| Crystal | Symmetry | Theory | Result |
|---|---|---|---|
| tetragonal Lu3Y4Pd4 | I4/mmm | r²SCAN | E_f -0.63 eV atom⁻¹ |
| orthorhombic Os2Ir5Al8 | Cmmm | r²SCAN | net magnetic moment μ 0.00 Bohr magnetons per atom |
| monoclinic Li2CaBr4 | C2/m | r²SCAN | crystallographic density Dx 3.32 g/cm³; cohesive energy 3.47 eV atom⁻¹ |
| monoclinic NaCu3Zr2O6 | C2/m | r²SCAN | net magnetic moment μ 0.00 Bohr magnetons per atom |